Simulation summary

Calculations on GaAlIn4P2As4 (Cm) (+1.5% biaxial strain in the (001) plane) with LMBJ yield a theoretical band-gap energy of 0.81 eV. With LAK, we obtain for Ag2Sr2AsPO8 (Amm2) (+2% uniaxial strain along [010]) a theoretical band-gap energy of 2.28 eV. Calculations on Mo2CSi (P63/mmc) (on the lattice of Ti2CSi) with HSE12 yield a theoretical band-gap energy of 0.00 eV. Calculations on MoCs2F5 (P4/mmm) (+1.5% biaxial strain in the (001) plane, other dimensions held) with DFT-HSE06 (remark: not the ground state) yield a theoretical band-gap energy of 3.34 eV.